Simulation summary

Crystal & Symmetry & Case & Functional & Remark & Result \\
\hline
Ni2VPO7 & No. 8 & - & HISS & - & volume 10.9 A^3/atom \\
WVSiGe3 & No. 38 & - & PBEsol+DMFT & - & max. long-lived d moment (PM state) 0.256 μB; highest instantaneous on-site magnetic moment of the d electrons 1.859 μB; quasiparticle mass enhancement factor m*/mb 1.192 \\
In4BiSb3 & No. 107 & at a pressure of 1 GPa & sX-LDA & - & theoretical bandgap 0.00 eV \\
HfNi2P2 & I4/mmm & - & HSEsol & without LO-TO splitting & ω_max(Γ) 522 cm^-1 \\
Sr2F2ClBr & P4mm & on the lattice of Ba2F2ClBr & HLE16 & - & theoretical minimum direct band gap 6.738 eV \\
BaRh2GeAs & No. 107 & -1.5% equibiaxial strain in (001) & DFT-r2SCAN & - & out-of-plane strain ε⊥ for the (001) orientation 1.724 % \\
TiCu2Al & No. 216 & in the TiCu2Ga lattice & DFT-HSE06 & - & lowest zone-center optical phonon frequency (negative if imaginary) 166.9 cm^-1 \\
YFeO3 & R-3c & - & PBEsol+DMFT & - & max. long-lived d moment (PM state) 4.639 μB; highest instantaneous on-site magnetic moment of the d electrons 4.672 μB \\
Ta2HfC2Si & No. 107 & in the Ta2NbC2Si lattice & DFT-r2SCAN & without LO-TO splitting & ω_max(Γ) 654 cm^-1 \\
Ag2LiRhH6 & No. 225 & - & vdW-DF3-opt1 & - & hole eff. mass (directional harmonic avg.) 1.060 m₀; Voigt–Reuss–Hill shear modulus 16.33 GPa; aggregate Young's modulus Y (VRH) 45.77 GPa; elastic constant C11 105.8 GPa; elastic constant C12 63.25 GPa; elastic constant C44 13.66 GPa \\
Nb2V3Fe & No. 166 & - & DFT-HSE06 & doubtful: the k-mesh, or the interpolation on it, may be too coarse & DOS near EF (about ±0.2 eV) 0.461 states/eV per atom \\
Fe3Ni5 & No. 10 & - & EAM (force field) & - & ΘD (elastic) 396.4 K \\
AuAg & No. 187 & - & DFT-HSE06 & without LO-TO splitting & ω_max(Γ) 127 cm^-1 \\
PtAgCu3 & No. 8 & - & DFT-r2SCAN & - & DOS near EF (about ±0.4 eV) 0.327 states/eV per atom \\
Sn3Ge8Si & No. 156 & - & DFT-HSE06 & - & theoretical bandgap 0.00 eV \\
PtBiTe & No. 31 & uniaxially strained by +1.6% along [001] & PET-OMAD-S (machine-learned potential) & - & lowest zone-center optical phonon frequency (negative if imaginary) 45.55 cm^-1 \\